Calculated properties

formula, space group, system, functional, index of refraction n at a wavelength of 589 nm accounting for electron-hole attraction
Rb2Li2ThO4, C2/m, +2.25% biaxial strain in the (010) plane, HSE06+BSE, 1.911